First-principles data

Crystal  Symmetry  Case  Functional  Result
magnesium metasilicate ilmenite  -  uniaxial [1-100] strain of -4.5%  rigid-ion Morse (force field)  strain energy E_s 15.66 meV atom⁻¹; tension-positive uniaxial stress -12.89 GPa
WMo4Si3  I4/mcm  +1.5% shear, axes [100] and [001]  PET-OMat-S (machine-learned potential)  strain energy E_s 0.999 meV atom⁻¹; shear stress σ_s 1.479 GPa
Co3Pt3Cu  Cm  +2.25% shear, axes [001] and [010]  EAM (force field)  strain energy E_s 1.687 meV atom⁻¹; shear stress σ_s 1.915 GPa
silicon diselenide (SiSe2)  P21/c  uniaxial [010] strain of -2%  r2SCAN  strain energy E_s 0.699 meV atom⁻¹; tension-positive uniaxial stress -0.412 GPa
Nb3CoNi2Si3  P3m1  -1% equibiaxial strain in (0001)  r2SCAN  strain energy E_s 2.920 meV atom⁻¹; direction-averaged in-plane stress σ_ip (positive for tension) -2.885 GPa
scheelite-type lutetium orthovanadate  I41/a  -3.6% equibiaxial strain in (110)  MACE-MPA-0 (machine-learned potential)  strain energy E_s 15.01 meV atom⁻¹; direction-averaged in-plane stress σ_ip (positive for tension) -5.255 GPa
Nb2NiPt  P2/m  -0.75% equibiaxial strain in (001)  CHGNet 0.3.0 (machine-learned potential)  strain energy E_s 0.026 meV atom⁻¹; direction-averaged in-plane stress σ_ip (positive for tension) -0.160 GPa
InGaZnO4  R3m  +1.5% biaxial strain in the (10-10) plane  PET-MAD-S 1.6 (machine-learned potential)  strain energy E_s 4.106 meV atom⁻¹; direction-averaged in-plane stress σ_ip (positive for tension) 3.702 GPa